Simulation summary

compound & space group & system & functional & result \\
\hline
Rb$_{2}$KInBr$_{4}$ & P2/m & uniaxially strained by +2% along [001], zero transverse strain & hybrid DFT (HSE06) & theoretical bandgap 3.93 eV \\
Na$_{2}$CdSnSe$_{4}$ & I-4 & using the Na$_{2}$CdSnS$_{4}$ cell parameters & DFT (r2SCAN) & average nearest-neighbor distance ⟨d$_{NN}$⟩ 2.554 Å; average distance from the Se site to its 4 nearest neighbors 2.620 Å \\